Calculated properties

According to PBEsol on rescaled r²SCAN geometries, a freestanding (11-20) thin film (t = 0.27 nm) of Ru [P63/mmc, hexagonal] (2-atomic-layer-thick film) (remark: this method missed its lab check on elements' work functions) has a WF of 4.59 eV.
At the rev-vdW-DF2 level, atomic O adlayer on Rh(111) (slab area 1.01 × 10⁻¹⁴ cm² per cell) shows a φ (coverage 13.9 nm⁻²) of 6.72 eV, an average Bader charge per adsorbate at a coverage of 13.9 nm⁻² of -0.66 e, a φ (coverage 15.9 nm⁻²) of 6.72 eV and an average Bader charge per adsorbate at a coverage of 15.9 nm⁻² of -0.65 e.
According to rev-vdW-DF2, a Cp overlayer on the (321) face of molybdenum (slab area 1.67 × 10⁻¹⁴ cm² per cell) (remark: a forced packing, past saturation) has a φ (coverage 4.8 nm⁻²) of 3.73 eV, an average Bader charge per adsorbate at a coverage of 4.8 nm⁻² of -0.84 e, a φ (coverage 5.4 nm⁻²) of 4.08 eV and an average Bader charge per adsorbate at a coverage of 5.4 nm⁻² of -0.74 e.
According to rev-vdW-DF2, Me-amd/CoSi(100) (Co/Si-terminated) (1.56 nm² cell, Me-amd: N,N'-dimethylacetamidinate) has a φ (coverage 0.6 nm⁻²) of 3.95 eV, an average Bader charge per adsorbate at a coverage of 0.6 nm⁻² of -0.64 e, a φ (coverage 1.3 nm⁻²) of 3.39 eV, an average Bader charge per adsorbate at a coverage of 1.3 nm⁻² of -0.67 e, a φ (coverage 1.9 nm⁻²) of 2.98 eV and an average Bader charge per adsorbate at a coverage of 1.9 nm⁻² of -0.70 e.